First-principles data

According to r2SCAN+rVV10, LaLuTe3 [Pnma] has a density of 7.05 g/cm³, an energy above competing phases of 4 meV/atom and a cohesive energy of 4.99 eV/atom.

According to r2SCAN+rVV10, CuNiCoSnS4 [I-4] has a largest atomic moment of 2.15 μB and a lead of parallel spins over the best other order of -23 meV per magnetic atom.

At the r2SCAN+DMFT at 600 K, paramagnetic level, Ba6Nb3Mo4O21 [No. 148] (double counting: following, bands: r2scan, kelvin: 600) shows a paramagnet's gap by DMFT of 0.0 eV, a paramagnet's largest lasting local moment along one axis by DMFT of 1.31 μB and a largest instantaneous local moment along one axis by DMFT of 2.07 μB.

At the r²SCAN level, Mn4Cu2Ga2N [No. 139] shows a largest atomic moment of 3.29 μB, a magnetisation of 0.04 T, a size of the spin polarisation at Fermi level of 9 % and a lead of parallel spins over the best other order of -71 meV per magnetic atom.

At the r²SCAN level, MnPdBe [No. 123] shows a formation energy of -0.3 eV per atom.

According to r²SCAN, Co2ZrGe [Fm-3m] has a net magnetic moment of 0.5 μB per atom.

According to r²SCAN, BaCrS2 [No. 129] has a bulk modulus of 56 GPa.

According to r²SCAN, the (310) surface of Fe5Be5GaSi4 [No. 79] (without spin polarization) has a surface energy of 1.9 J/m².

As measured, Si3N4 (α, P31c) has a cohesive energy of 3993.2 kJ/mol. As measured, Si3N4 (β, P63/m) has a density of 3.2 g/cm³ (whisker). At the r²SCAN level, silicon nitride [No. 121] shows a density of 3.30 g/cm³, an energy above competing phases of 183 meV/atom and a cohesive energy of 5.84 eV/atom.

According to r²SCAN, ScZr4Ti3Fe16 [No. 215] has a volume of 14 Å³ per atom.

According to r2SCAN+rVV10, TiTeF8 [No. 19] has a formation energy of -3.0 eV per atom.

At the r²SCAN level, RbBa3SrFe4TaO13 [No. 186] shows a net magnetic moment of 0.0 μB per atom.

At the r2SCAN+U level, La4Ni3O8 [I4/mmm] shows a density of 6.87 g/cm³ and an energy above competing phases of 122 meV/atom.

According to r²SCAN, Li2BeSi3 [No. 122] has a shear modulus of 60.1 GPa and a Young's modulus of 140 GPa.

At the HSE06 level, NaLi2Ti3H3F18 [No. 1] shows a theoretical least direct gap of 6.70 eV.

According to r2SCAN+rVV10, NbCo2As3 [No. 12] has a density of 8.05 g/cm³, an energy above competing phases of 133 meV/atom, a cohesive energy of 4.61 eV/atom and a states at Fermi level of 0.41 per eV per atom.

According to derived from DFT (r2SCAN), Mg2AsN3 [No. 36] has a band gap of the r2SCAN run from which G0W0 starts of 3.31 eV.

At the r²SCAN level, Sc3In2N5 [No. 129] shows a theoretical band gap of 0.4 eV.

According to DD-RSH-CAM with spin-orbit coupling, LiSrP [P-6m2] has a theoretical excess of the least direct gap over the band gap by DD-RSH-CAM of 0.25 eV.

According to r2SCAN+U, Ni3In2O6 [No. 12] has a net magnetic moment of 0.0 μB per atom.

According to r2SCAN+rVV10, the (010) surface of MnAlO3(OH) [No. 6] has a surface energy of 2.4 J/m².

According to r²SCAN, TaOsIr [No. 141] has a shear modulus of 157 GPa and a Young's modulus of 406 GPa.

According to r²SCAN, the (01-11) surface of LaMn2N2 [No. 164] has a surface energy of 1.0 J/m².

At the r2SCAN+rVV10 level, Be(NO3)F [No. 146] shows a volume of 16 Å³ per atom.

According to r2SCAN+rVV10, NaZnBi [Pnma] has a bulk modulus of 37 GPa.

According to r²SCAN, W2RuSi3 [No. 19] has a volume of 14 Å³ per atom.

According to PBEsol+DMFT at 600 K with a fixed double counting, paramagnetic, Co2Rh [P-3m1] (double counting: fixed, kelvin: 600) has a paramagnet's gap by DMFT of 0.0 eV, a mass enhancement by DMFT of 2.00, an electronic heat capacity coefficient γ by DMFT, per formula unit of 31.6 mJ/(mol K²), a paramagnet's largest lasting local moment along one axis by DMFT of 0.80 μB and a largest instantaneous local moment along one axis by DMFT of 1.66 μB.

At the r2SCAN+rVV10 level, InCr2BS6 [No. 134] shows a largest atomic moment of 2.82 μB, a magnetisation of 0.00 T, a size of the spin polarisation at Fermi level of 0.00 % and a lead of parallel spins over the best other order of -11 meV per magnetic atom.

At the r²SCAN level, CrCo3P2 [No. 11] shows a net magnetic moment of 0.0 μB per atom.

At the r2SCAN+U level, MnOF [Pmn21] (remark: not an altermagnet) shows a spin polarisation of a current along its best direction of 0.00 %, a largest altermagnetic splitting of 0.00 eV and a mean altermagnetic splitting of 0.000 eV.

According to r²SCAN, LiCa6Ni3O12 [No. 148] has a largest atomic moment of 1.88 μB, a magnetisation of 0.00 T and a lead of parallel spins over the best other order of -4 meV per magnetic atom.

At the HSE06 level, TiGeO4 [No. 13] shows a theoretical least direct gap of 4.25 eV.